- one extra Ca atom in amorphous SiC:H containing 42% H, for q = +2, averaged over cells with only the lowest-energy site of each counted: r²SCAN (remark: the glass is a bond-switching model) net magnetic moment (spin) 0 μB
- Ir(111), with a quarter layer of O in fcc hollows (2×2), after adsorbing 11.8 Cl per nm², reaction Cl(g) → Cl(surface), surface area of 1.02 nm² per cell: RPBE//r²SCAN+rVV10 (remark: r2SCAN+rVV10 missed its lab check; a rebuilt layer, which a real surface needn't reach; r2SCAN+rVV10's magnetism here may be an artefact) average ΔE of reaction over the coverage range from zero to the present coverage -1.81 eV
- gas-phase reaction SrCp2 + HF → SrCpF + CpH: transition-state theory on CCSD(T)//PBE0-D3(BJ) (remark: not checked against measurements; the saddle lies below the separated products; the reactants first form a complex; the barrier from the reactants' complex may be much higher) log10 of the rate per molecule in s⁻¹ at a co-reactant partial pressure of 100 Pa and 200 °C 6.5, log10 of the rate per molecule in s⁻¹ at a co-reactant partial pressure of 100 Pa and 300 °C 5.9, log10 of the rate per molecule in s⁻¹ at a co-reactant partial pressure of 100 Pa and 400 °C 5.5
- Y3Ir (space group Pnma), r2SCAN structure, axes c < a < b: r²SCAN+SOC + Boltzmann transport with a constant mean free path (remark: the same calculation in r2SCAN missed its lab check; a component's sign depends on the scattering that is assumed) ordinary RH (B ∥ a, B → 0, 295 K) 0.665 ×10⁻¹⁰ m³/C, weak-field ordinary Hall coefficient at 295 K with the magnetic field along the b axis 8.57 ×10⁻¹⁰ m³/C, low-field ordinary Hall coefficient RH at 295 K for B ∥ c -5.10 ×10⁻¹⁰ m³/C, 295 K ordinary Hall coeff. (low field, avg. over directions, − for electrons, + for holes) 1.38 ×10⁻¹⁰ m³/C
- bare (100) face of TiN, C atom (in C4F5; bonded to 2 C and F) of reacted hexafluorobutadiene (split into C4F5 (on Ti) and F (on Ti)), adsorption density 0.86 nm⁻²: r²SCAN ΔSCF on r²SCAN+rVV10 geometries (remark: its lab check passed, but had no case like this; other products may be lower) C 1s binding energy (referenced to the Fermi level, calibrated to one measured line) 287.42 eV
- gaseous Al(NEt2)3, name: tris(diethylamido)aluminium: ωB97X-D3(BJ) ZPE 11.449 eV
- InGaZnO₄ in the amorphous phase, O atom (neighbours Zn at 1.90 Å (which has 3 O), Zn at 2.00 Å (4 O), In at 2.17 Å (5 O); 2.03 Å from the defect) at an O vacancy (charge +2; the missing O was bonded to 1 In and 3 Zn; nearest metals Zn at 2.2 Å, In at 2.2 Å, Zn at 2.4 Å, Zn at 2.5 Å and Zn at 3.3 Å): HSE06 ΔSCF on r²SCAN geometries (remark: not checked against measurements; a learned potential made the glass; without the cell's charged background, about 0.2 eV higher per unit of positive charge) EB(O 1s) − ⟨EB(O 1s, defect-free film)⟩ 0.24 eV
- reaction Ru(cymene)(chd)* → Ru(cyclo[CH2CHCHCHCHCH])(cymene)* + H* on Ru(0001) precovered with 5.0 H per nm², 1.59 nm² cell, chd: 1,3-cyclohexadiene, cymene: p-cymene: harmonic transition-state theory on rev-vdW-DF2 (remark: this method missed its lab check on clean surfaces' barriers; the search may have missed a lower arrangement of the layer; any barrier to entering the layer is left out; may be too fast, as any rise to the separated fragments isn't counted) log10 of the reactive sticking coefficient at 300 °C, neglecting site blocking by the layer 0.0
- silicon, substitutional yttrium, charge 0, spin 1/2, about C1 symmetry, nucleus: Si with 3 Si at 2.30 to 2.34 Å and 1 Y at 2.70 Å, 5.12 Å from the atom with the most spin: HSE06 (remark: sensitive to the k-mesh; the isotropic part lacks core polarization) Si-29 contact hyperfine constant -19.8 MHz, A_dip(²⁹Si) (A∥ = A_iso + 2A_dip) -9.69 MHz
- gas-phase reaction Hf(CH3)2Cp2 + Si(OH)(NH2)3 → Hf(OSi(NH2)3)(CH3)Cp2 + CH4, second reactant: a molecular model of a silanol on nitride; surface modeled: silicon nitride: r²SCAN-D4//ωB97X-D3(BJ) (remark: not checked against measurements) ΔH‡ (298 K, singlet path, vs. separated reactants) 0.8 kJ/mol
- Ga-Zn-O in the amorphous phase (Ga:Zn at. ratio 1:5), O atom (bonded to 4 Zn; 2.75 Å from the defect) at an O vacancy (charge +2; the missing O was bonded to 4 Zn; nearest metals Zn at 2.3 Å, Zn at 2.7 Å, Zn at 2.8 Å, Zn at 3.4 Å and Zn at 3.7 Å): r²SCAN (remark: such values missed their lab check; a learned potential made the glass) ¹⁷O quadrupole coupling C_Q (eQV_zz/h) 2.26 MHz, quadrupolar asymmetry 0.32
- CH3F adsorbed on Al-terminated RuAl(100): r²SCAN+rVV10//rev-vdW-DF2 (remark: the same calculation in rev-vdW-DF2 missed its lab check on binding energies) harmonic Gibbs free energy of adsorption at 10 Pa and 200 °C 0.67 eV, harmonic Gibbs free energy of adsorption at 10 Pa and 300 °C 0.87 eV, harmonic Gibbs free energy of adsorption at 10 Pa and 400 °C 1.07 eV
- a shorted capacitor of polar (Pca21) Hf0.5Zr0.5O2 (001) between W(110) electrodes, 8 cation planes thick, ordered alloy, bcc W strained to fit the film, abrupt single-domain model, polarization counted from cubic fluorite, with 1/2 O added and 1/2 H added for each outermost cation at its top interface, polarized toward the top interface: r²SCAN+rVV10 (remark: not checked against measurements) out-of-plane polarization at the film center normalized to the bulk value 102 %
- gas-phase reaction SnMe3(NHtBu) → SnMe3(NH2) + Me2C=CH2: transition-state theory on PBE0-D3(BJ) (remark: not checked against measurements) log10 k_uni (s⁻¹) in the high-pressure limit at 200 °C -15.4, log10 k_uni (s⁻¹) in the high-pressure limit at 300 °C -10.4, log10 k_uni (s⁻¹) in the high-pressure limit at 400 °C -6.8
- SiMe3(NMe2) adsorbed on Si0.5Ge0.5(100)-(2×1), with one H on each dimer atom, coverage 0.82 per nm², intact: rev-vdW-DF2//r²SCAN+rVV10 (remark: not checked against measurements; one random arrangement of the alloy) adsorbate binding energy Eb (more negative = stronger binding) -0.46 eV
- K–La pair (neutral atoms, isolated), lowest electronic state found, relative to the separated-atom limit: scalar-relativistic PBE0 (remark: not checked against measurements) pair potential V(r) at r = 2 Å 5.803 eV, pair potential V(r) at r = 2.2 Å 2.786 eV, pair potential V(r) at r = 2.4 Å 1.270 eV, pair potential V(r) at r = 2.6 Å 0.496 eV, pair potential V(r) at r = 2.8 Å 0.058 eV, pair potential V(r) at r = 3 Å -0.216 eV